Calculated properties

According to GGA-PBEsol, rhombohedral Na2HCl (R-3m, rhombohedral) (+1% (0001) biaxial strain) has a volume of 18.6 Å³/atom.

According to LDA, D022 TiAl3 (I4/mmm, tetragonal) (uniaxial [110] strain of -0.8%) has a lowest optical phonon at the zone centre (negative if imaginary) of 204.3 cm⁻¹.